Formula; Case; Functional; Remark; Infrared intensity (per cell, field normal to the surface) [km/mol]
α-cristobalite SiO2(101) with 4.9 single silanols per nm²; "band of the Hf-O stretch of OH bonded to Hf (mixed with the motion of the slab's own bonds; Hf-O stretch of O bonded to Hf and Si; 2 modes per cell) at the reacting site after the step O-HfI3* + H2O → O-HfI2(OH)* + HI (earlier: HfI4 binds at O-H and loses I as HI), 1.6 nm² cell"; r²SCAN+rVV10; "not checked against measurements; the product may have lower forms; less sure, as it couples to atoms that were held"; 11